DFT results

Ti2CN (I41/amd), Mg migration by the interstitial mechanism, an ordered alloy by DFT-r2SCAN -> Bader charge on Mg in the most stable configuration 1.58 e, magnetic moment of the magnesium atom in the minimum-energy configuration 0 Bohr magnetons, relaxation volume in the lowest-energy state 19.7 Å^3, d_min(Mg-N) in the lowest-energy configuration 1.90 Å, d_min(Mg-C) in the lowest-energy configuration 1.99 Å, d_min(Mg-Ti) in the lowest-energy configuration 2.20 Å
dipalladium silicide (No. 189), vacancy-mediated Mg diffusion, substitutional on the Pd site, paired with V_Pd by DFT-r2SCAN -> Bader charge on Mg in the most stable configuration 1.64 e, magnetic moment of the magnesium atom in the minimum-energy configuration 0 Bohr magnetons, relaxation volume in the lowest-energy state -3.2 Å^3, d_min(Mg-Pd) in the lowest-energy configuration 2.75 Å, d_min(Mg-Si) in the lowest-energy configuration 2.82 Å
c-boron nitride, complex of a Mg atom occupying a B lattice site and the N vacancy, charge 0, atom: Mg with 3 N at 1.91 Å and 3 B at 2.36 Å, part of the defect by DFT-r2SCAN (remark: the vacancy's electrons may be shared out unevenly) -> ground-state partial charge on magnesium from Bader analysis 1.56 e
Mg atom occupying an W site in amorphous Ta40W35Si25, averaged over sites by DFT-r2SCAN (remark: a learned potential made the glass) -> q_Bader(Mg) 1.56 e, Mg Bader volume 5.0 Å^3, magnetic moment of Mg 0 Bohr magnetons, separation of the magnesium atom from its closest neighbor 2.52 Å
bare MgO (100) substrate, surface Mg atom (bonded to 5 O, and to O of the adsorbate; 0.1 Å above the adsorbate-free surface's top heavy atom) beside intact adsorbed iPrOH, θ = 0.71 nm⁻² by r2SCAN on r2SCAN+rVV10 geometries -> initial-state Bader charge of Mg (no core hole) 1.68 e, Mg Bader charge (core-hole state, incl. hole charge) 2.29 e